Calculated properties

Pb5Bi2S8 [P-3m1]
functional: r2SCAN+rVV10
net spin moment: 0.00 μ_B/atom

tetragonal Cs2V5O13 [I4mm]
functional: r2SCAN+U
net spin moment: 0.00 μ_B/atom